| compound | functional | remark | result |
|---|---|---|---|
| N on an inner site of S in free-standing monolayer TiS3 | HSE06 hybrid DFT | such values missed their lab check | donor level (0/+1) above Ev 0.13 eV; donor ionization energy (0/+1) 0.96 eV; defect level ε(+1/0) with respect to the vacuum level -5.64 eV; acceptor ionization energy (−1/0) 0.65 eV; acceptor level (−1/0) below Ec 0.45 eV; defect level ε(0/-1) with respect to the vacuum level -5.12 eV |
| freestanding 1T-ZrS2 monolayer with one Ni adatom | HSE06 hybrid DFT | depends on the cell's size; such values missed their lab check | acceptor ionization energy (−1/0) 2.12 eV; acceptor level (−1/0) below Ec -0.07 eV; defect level ε(0/-1) with respect to the vacuum level -4.99 eV; double acceptor level (−2/−1) above Ev 2.49 eV; double acceptor level (−2/−1) below Ec -0.44 eV; defect level ε(-1/-2) with respect to the vacuum level -4.62 eV |